Calculated properties

Formula & Space group & System & Theory & Remark & Result \\
\hline
Pt in place of one Si atom 2.7 Å below the Si-terminated hexagonal MoSi2(10-11) surface & - & - & rev-vdW-DF2 & - & Pt height above the topmost atoms of the clean surface -2.56 Å; deviation of the platinum atom from the regular lattice position 0.19 Å; shortest d(Pt–Si) 2.54 Å; shortest d(Pt–Mo) 2.62 Å; QTAIM charge of Pt -1.16 e; maximum host-atom displacement 0.25 Å \\
polar orthorhombic (Pca2_1) HfO$_{2}$, Y on 12.5% of cation sites, Ge on 6.25% of cation sites, compensating O vacancies on 3.12% of O sites & - & cell and ions relaxed to zero stress, single Hf$_{26}$Y$_{4}$Ge$_{2}$O$_{62}$ SQS cell & r2SCAN+rVV10 & not checked against measurements & theoretical energy gap (counting any defect levels) 4.2 eV \\
H_O in low-density a-InGaZnO$_{4}$ (5.24 g/cm³) & - & - & HISS & a learned potential made the glass; not checked against measurements; leaves out levels buried in the valence band; some of its traps are shallow in r2SCAN, and may ionise in a larger cell & σ$_{sites}$ of the occupied KS defect level, charge -1 0.45 eV \\
asymmetric 35.4° grain boundary (1 -4 1)/(-11 -4 5) (Σ27) in fcc Au & - & - & RPBE & not checked against measurements; sensitive to the k-points & excess energy of the grain boundary per unit area 0.37 J m⁻² \\
thermal CoSi ALD on Co/Si-terminated CoSi(100) using Co(iPr-dad)2/SiH$_{4}$ cycles & - & doses: 10 Pa for 2 s then 100 Pa for 10 s, with 5 s purges, iPr-dad: 1,4-diisopropyl-1,4-diazabutadiene & a mean-field microkinetic model on rev-vdW-DF2 (worse than guessing on published processes) & this model missed its lab check; growth from the precursor alone may be false; the model has no sink for the precursor's carbon, so any that stays limits growth; no growth of CoSi, with solid SiC favoured; that may be false, as this functional puts deposition too far uphill & net growth per cycle of cobalt at a deposition temperature of 200 °C 0.00 atoms/nm²; net growth per cycle of silicon at a deposition temperature of 200 °C 0.00 atoms/nm²; net growth per cycle of cobalt at a deposition temperature of 300 °C 0.0079 atoms/nm²; net growth per cycle of silicon at a deposition temperature of 300 °C 0.016 atoms/nm²; net growth per cycle of cobalt at a deposition temperature of 400 °C 0.00 atoms/nm²; net growth per cycle of silicon at a deposition temperature of 400 °C 0.00 atoms/nm² \\
a free-standing (101) film of 12 cation layers cut from polar orthorhombic (Pca21) Hf0.5Zr0.5O2 & - & polar axis c, Hf and Zr in alternate planes, with 1 × (OH⁻ added on the positive face and H⁺ added on the negative face) per 37 Å² cell & r2SCAN+rVV10 & not checked against measurements & mean M–(μ_2-O) bond distance on the face with negative bound charge 1.98 Å; average Bader charge of 2-fold cation-coordinated oxygen at the negatively polarized surface -1.25 e; mean M–(μ_3-O) bond distance on the face with negative bound charge 2.15 Å; average Bader charge of 3-fold cation-coordinated oxygen at the negatively polarized surface -1.32 e; d$_{avg}$(OH–cation) for 2-fold coordination at the negative polar surface 2.23 Å; mean q$_{Bader}$ of OH bound to 2 cations (P− surface) -0.71 e \\
amorphous indium-zinc oxide (2:1 In:Zn) & - & In atom (with a share of the trapped electrons; neighbours O at 2.10, 2.17, 2.20, 2.22 and 2.28 Å; nearest metal In at 2.94 Å; 3.91 Å from the defect) at interstitial H (charge -1; as a hydroxyl; nearest metals In at 2.6 Å, Zn at 2.7 Å, In at 2.7 Å, In at 2.7 Å and Zn at 2.8 Å) & r2SCAN & a learned potential made the glass; it may ionize in a larger cell; metals trap two of the electrons, and in HSE06 such forms are almost never as stable as charge +1 & defect-induced increase in the s-electron population of the atom's sphere 0.06 \\
carbon-depositing step CCHCHCC* → CHCHCC* + C* on the (111) face of molybdenum & - & - & RPBE//rev-vdW-DF2 & a much lower path may exist & activation barrier relative to the adsorbed reactant 1.26 eV \\
LaRhSn & P$\bar{6}$2m & r2SCAN-relaxed structure & HSE06 + Boltzmann transport with a constant mean free path & the same calculation in r2SCAN missed its lab check & low-field Hall coefficient R$_{0}$ for H ∥ a at T = 295 K -0.232 ×10⁻¹⁰ m³/C; low-field ordinary R$_{H}$ (295 K, H ∥ c) 6.60 ×10⁻¹⁰ m³/C; direction-averaged initial slope dρ_H/dB of the ordinary Hall resistivity at 295 K (negative if electron-like) 2.05 ×10⁻¹⁰ m³/C \\
second transition state in the aqueous cleavage of the Si-O bond of Si(CH2Cl)(OH)2-OSiH3 (a cluster model of a low-k film or a silane's monolayer) by HF2⁻ & - & 3 further explicit waters, etchant at 1 mol/L, associative path; at this point: Si-O breaks and H transfer & B3LYP-D4/C-PCM & - & internuclear distance of the scissile Si–O bond to the leaving group 2.196 Å; absolute value of the imaginary frequency 99 cm^-1 \\
nickel monosilicide & Pnma & $\mathrm{F_{i}}$ defect, ground-state configuration, 1 Si and 2 Ni around F, matrix Si forced out of lattice positions & r2SCAN & - & nearest F–Si separation 1.64 Å; nearest F–Ni separation 2.00 Å; F–vacancy distance (vacancy on the nearest ideal Si site) 0.78 Å \\
bare Ir(111) & - & Cl atom (in CH3Cl2Si; bonded to Si) of reacted SiMeCl3 (split into CH3Cl2Si (on Ir) and Cl (on Ir)), coverage 0.98 per nm² & PBEsol ΔSCF on r2SCAN+rVV10 geometries & its lab check passed, but had no case like this; other products may be lower & Cl 2p3/2 XPS peak position on a Fermi-referenced binding-energy scale calibrated with one measured line 198.71 eV \\
amorphous In-Ga-Zn oxide (In:Ga:Zn = 5:1:3) & - & In atom (bonded to 6 O at 2.11 to 2.35 Å) (the 2nd highest in coupling of 3 such), defect-free, quenched sample 1 & LAK on r2SCAN geometries & such values missed their lab check, which had only other elements; a learned potential made the glass & nuclear quadrupole interaction constant C_Q(¹¹⁵In) 132 MHz \\
amorphous indium gallium zinc oxide with an atomic ratio of In:Ga:Zn = 4:2:3 & - & In atom (neighbours O at 2.14, 2.19, 2.19, 2.19, 2.21 and 2.22 Å; nearest metal Zn at 3.28 Å; 3.43 Å from the defect) at interstitial H (charge 0; as H on metal; nearest metals Zn at 1.8 Å, In at 2.0 Å, Zn at 3.1 Å, In at 3.1 Å and Zn at 3.1 Å) & LAK on r2SCAN geometries & a learned potential made the glass; the structure isn't a minimum in HSE06; the isotropic part lacks core polarization; this form is never the stable one in HSE06 & ¹¹⁵In hyperfine tensor average (A$_{xx}$ + A$_{yy}$ + A$_{zz}$)/3 -53.6 MHz; ¹¹⁵In A-tensor principal value (smallest by absolute value) -52.5 MHz; ¹¹⁵In HFCC (intermediate-magnitude principal component) -53.1 MHz; largest-magnitude principal value of the ¹¹⁵In hyperfine tensor -55.1 MHz \\
rutile-structured TiO$_{2}$ with 2 scandium substituted for titanium and 1 missing oxygen atom per 8 formula units & - & Imm2 configuration, lowest in energy of those found, (110) film with biaxial strain η = -2%, axes in the ideal rutile setting, b ≥ a & LDA & not checked against measurements; for one orientation of the dopants & lattice parameter a 4.604 Å; b-axis length 4.604 Å; cell parameter along the c axis 2.964 Å; volume per f.u. 31.26 Å3; maximum lattice angle deviation from 90° 5.6 ° \\
gas-phase dissociation Zn(NHtBu)2 → Zn(NHtBu) + NHtBu & - & - & ωB97M-V//ωB97X-D3(BJ) & not checked against measurements & bond strength (BDE, 0 K) 3.44 eV \\
gaseous HfCp(NH2)3 & - & name: triamido(cyclopentadienyl)hafnium & ωB97M-V//ωB97X-D3(BJ) & the ion is at best metastable & Hf 5d component of the MO hosting the attached electron after geometry relaxation of the anion 52 %; Hf 6s component of the MO hosting the attached electron after geometry relaxation of the anion 23 %; N 2p component of the MO hosting the attached electron after geometry relaxation of the anion 8 %; C 2p component of the MO hosting the attached electron after geometry relaxation of the anion 6 %; portion of the geometry-optimised anion's extra-electron orbital falling outside the shells occupied in the free atoms 10 %; RMS radius of the excess-electron orbital in the relaxed anion 2.3 Å \\
amorphous WO$_{3}$ with 4.1 OH/nm² (model of the native oxide on W) & - & reaction [C2H3O2]* + HfCl4 → Cl* + [C2H3O2]HfCl3 at a full inhibitor layer of acetic acid (bound by AcOH + OH* → C2H3O2* + H2O; 3.4 per nm²), less one molecule per cell,, 1.46 nm² supercell & r2SCAN+rVV10 & not checked against measurements; a structure isn't fully relaxed; from a constrained structure, not a true saddle; one patch of a glass that a learned potential made & E$_{a}$ from the adsorbed state 1.23 eV \\
Ta_W with an adjacent Se vacancy in freestanding single-layer 2H-WSe$_{2}$ & - & - & dielectric-dependent range-separated hybrid r2SCAN & such values missed their lab check & (0/-) CTL above the VBM 0.84 eV; (0/-) CTL below the CBM 1.73 eV; Fermi-level position of the 0/-1 charge-state transition, with the vacuum level as zero -4.92 eV \\
F on O's site in amorphous In-Zn oxide (In:Zn = 1:3) & - & at an O site originally bonded to Zn at 1.95 Å, Zn at 1.99 Å, Zn at 2.04 Å, In at 2.08 Å & HISS & a learned potential made the glass; not checked against measurements; one site in one model; may include the glass's own relaxation; the ion has left its site, so it's more like an interstitial near a neutral vacancy & (+/-) CTL below the CBM -0.41 eV \\
gas-phase ion-pair formation e⁻ + SiMe3(NEt2) → SiMe2(NEt2)⁺ + CH3⁻ + e⁻ & - & - & CCSD(T)//ωB97X-D3(BJ) & not checked against measurements & thermodynamic threshold energy at 0 K 9.12 eV \\
diamond cubic silicon & - & $\mathrm{H_{i}}$–$\mathrm{Pd_{Si}}$ center, charge 0, C1 symmetry, atom: the defect's H, with 1 Pd and 1 Si as neighbours & r2SCAN & - & highest single-atom vibrational wavenumber with all other atoms frozen 1658 cm^-1; middle principal Einstein frequency of the atom with the rest of the lattice held fixed 996 cm^-1; Einstein wavenumber along the softest principal axis (all other atoms fixed) 354 cm^-1 \\
C54-titanium disilicide & - & $\mathrm{C_{i}}$ migration, path: the lowest for long-range travel along one line & PBEsol & a rival form or path lies close; not checked against measurements & lowest principal value of the elastic dipole difference, saddle point minus orientation-averaged ground state (positive = expansive) -13.4 eV; ΔP$_{2}$ (ΔP$_{1}$ ≤ ΔP$_{2}$ ≤ ΔP$_{3}$), principal values of the saddle-point elastic dipole minus the orientation-averaged ground-state dipole, positive = expansive 6.1 eV; maximum eigenvalue of the elastic dipole difference P$_{saddle}$ − ⟨P$_{gs}$⟩, with ⟨ ⟩ the average over orientations (positive = expansive) 17.7 eV \\
V_O near the a-HfO$_{2}$/a-InGaZn$_{4}$O$_{7}$ interface & - & 1.8 Å from interface 1 in a-InGaZn$_{4}$O$_{7}$, coordinated by 1 Ga, 1 In and 2 Zn, E$_{F}$ at the a-InGaZn$_{4}$O$_{7}$ VBM, chemical potential referenced to O$_{2}$ molecules & HISS & one site in one model; a lower structure may be missing; not checked against measurements & formation energy (q = +2) -3.70 eV \\
bond scission in Mo(HF)(NH)F$_{3}$* to give Mo(NH)F$_{3}$* and HF* on a β-Mo$_{2}$N(001) slab terminated by Mo and N atoms & - & - & rev-vdW-DF2 & this method puts whole depositions too far uphill & reaction energy at infinite separation of the adsorbed species -0.11 eV \\
Si–Si cleavage step in silicon wet etching by aqueous HF/acetic acid (cluster model Si(SiH$_{3}$)$_{2}$(OH)-SiH$_{3}$) & - & with 3 extra water molecules treated explicitly, 1 mol L⁻¹ preassembled etchant, via an associative pathway & ωB97M-V/C-PCM//B3LYP-D4 & this method missed its lab check; the change with temperature is unreliable & decadic logarithm of the Eyring–Polanyi rate per bond in s⁻¹ at 80 °C with the pre-formed etchant complex at 1 mol dm⁻³ -2.8 \\
ruthenium & P6$_{3}$/mmc & randomly distributed N interstitials, N$_{defects}$/N$_{sites}$ = 12.0/100 & PBEsol & - & typical nearest-neighbour N–N separation 2.73 Å; typical distance d(N–Ru) to the closest Ru atom 1.97 Å; typical nearest-neighbour Ru–Ru separation 2.58 Å \\
a parallel bilayer of WS2 sliding from AbA BcB to AbA CaC stacking & - & at +2% biaxial strain, sites lettered from the bottom, anions in capitals & optB86b-vdW & not checked against measurements & in-plane lattice constant held at that of the equally strained single layer 3.232 Å; change in the vacuum-to-vacuum electric potential difference, top minus bottom 128.4 mV; half the magnitude of the change in 2D out-of-plane polarization on switching 0.568 pC/m; single-layer 2D elastic constant C$_{11}$ 130.5 N/m; single-layer 2D elastic constant C$_{12}$ 27.7 N/m \\
amorphous Al2O3 with 7.2 OH per nm² & - & C atom (bonded to H, 2 C and Ru; one of 5 alike) of intact adsorbed RuCpEt(CO)2, coverage 0.90 per nm² & r2SCAN+rVV10 & one small patch, and a learned potential made the glass; the surface is metastable, as it has a lower form & length of the C–H bond 1.08 Å; d(C–C) 1.43 Å; length of the C–Ru bond 2.28 Å; Δz above the uppermost heavy atom of the adsorbate-free surface 2.2 Å \\
gaseous AsO2I & - & name: iododioxoarsenic & ωB97X-D3(BJ) & - & harmonic frequency 1 of 6 (lowest to highest) 172 cm^-1; harmonic frequency 2 of 6 (lowest to highest) 224 cm^-1; harmonic frequency 3 of 6 (lowest to highest) 238 cm^-1; harmonic frequency 4 of 6 (lowest to highest) 342 cm^-1; harmonic frequency 5 of 6 (lowest to highest) 995 cm^-1; harmonic frequency 6 of 6 (lowest to highest) 1099 cm^-1 \\
the gas-phase dissociative electron attachment e⁻ + RuOCl4 → RuOCl3⁻ + Cl & - & - & CCSD(T)//ωB97X-D3(BJ) & not checked against measurements; some of this molecule's thresholds have a large triples correction & thermodynamic threshold energy at 0 K -2.27 eV \\
gaseous W(tBu)F5 & - & name: (tert-butyl)pentafluorotungsten & r2SCAN-D4//ωB97X-D3(BJ) & not checked against measurements & first vertical ionization energy 9.88 eV; AIE (cation is a loosely bound fragment complex) 8.24 eV; vertical electron affinity EA_v 1.85 eV; electron affinity (adiabatic) 2.39 eV; vertical electron detachment energy of the anion 2.89 eV \\